First-principles data

1. Si3H8* on Si-terminated CoSi2(111) precovered with 16.1 Si*/nm², periodic surface cell of 1.12 square nanometres: r2SCAN+rVV10//rev-vdW-DF2 (remark: the same calculation in rev-vdW-DF2 missed its lab check on clean surfaces) adsorbate binding energy (negative = attractive) -0.48 eV, ΔE_ads relative to the clean surface (positive = weaker adsorption) 0.02 eV
2. XeF2 adsorbed on hydroxylated monoclinic HfO2(-111) with 2.3 × 10¹⁴ terminal and 2.3 × 10¹⁴ bridging OH per cm², non-dissociative adsorption, θ = 0.76 nm⁻²: rev-vdW-DF2//r2SCAN+rVV10 (remark: not checked against measurements; at best metastable, as a reacted form is lower in r2SCAN+rVV10) electronic adsorption energy ΔE_ads, exothermic negative -0.85 eV
3. CO adsorbate on the Al/Sc-terminated Al3Sc(111) facet: rev-vdW-DF2 (remark: this method missed its lab check; some starts fell apart, so it may be short-lived) adsorbate binding energy (negative = attractive) -1.16 eV, formation energy referenced to gas-phase CH4, H2O and H2 1.59 eV
4. CO2* on Mo(110): rev-vdW-DF2 (remark: this method missed its lab check) adsorbate binding energy (negative = attractive) -1.55 eV, formation energy referenced to gas-phase H2O, CH4 and H2 0.43 eV
5. H2O adsorbed on Ru(0001) precovered with 9.8 CO per nm², 1.02 nm² cell: RPBE//rev-vdW-DF2 (remark: the same calculation in rev-vdW-DF2 missed its lab check on clean surfaces) adsorbate binding energy (negative = attractive) -0.27 eV, ΔE_ads relative to the clean surface (positive = weaker adsorption) -0.10 eV
6. clean AlN(10-10) with adsorbed PH3, non-dissociative adsorption, θ = 1.08 nm⁻²: RPBE-D3//r2SCAN+rVV10 (remark: not checked against measurements) electronic adsorption energy ΔE_ads, exothermic negative -1.06 eV
7. SiBr2I2/t-WSi2(112) (Si-terminated): r2SCAN+rVV10//rev-vdW-DF2 (remark: the same calculation in rev-vdW-DF2 missed its lab check; an adsorbate has partly split; a pose with a barely broken bond is lower; some starts fell apart, so it may be short-lived) adsorbate binding energy (negative = attractive) -1.11 eV, E_form using HBr, SiH4, HI and H2 gases as references -4.04 eV
8. H2S adsorbed on bare C54-TiSi2(001), coverage 0.64 per nm², intact: rev-vdW-DF2 (remark: not checked against measurements; the thin slab distorts; the surface is metastable, as it has a lower form; at best metastable, as a reacted form is lower in r2SCAN+rVV10) electronic adsorption energy ΔE_ads, exothermic negative -0.90 eV
9. Al(CH3)3 adsorbed on the mixed aluminum/nickel-terminated (110) face of NiAl already covered with 8.5 CO species per square nanometer, periodic surface cell of 0.94 square nanometres: optB88-vdW//rev-vdW-DF2 (remark: the same calculation in rev-vdW-DF2 missed its lab check on clean surfaces; it may split as it lands) adsorbate binding energy (negative = attractive) -0.55 eV
10. EtI adsorbed on Si0.5Ge0.5(100)-(2×1), with one H on each dimer atom, non-dissociative adsorption, θ = 0.82 nm⁻²: rev-vdW-DF2//r2SCAN+rVV10 (remark: not checked against measurements; one random arrangement of the alloy) electronic adsorption energy ΔE_ads, exothermic negative -0.31 eV
11. SiH2F2 adsorbed on tetragonal MoSi2(110) with mixed Mo/Si termination: rev-vdW-DF2 (remark: this method missed its lab check) adsorbate binding energy (negative = attractive) -1.26 eV, formation energy referenced to gas-phase HF, SiH4 and H2 -3.73 eV
12. AlH(CH3)Cl on Al-terminated Al3Ti(110): RPBE//rev-vdW-DF2 (remark: the same calculation in rev-vdW-DF2 missed its lab check; some starts fell apart, so it may be short-lived) adsorbate binding energy (negative = attractive) -1.13 eV, formation energy ΔE_f with respect to solid aluminum and gaseous CH4, HCl and H2 -1.12 eV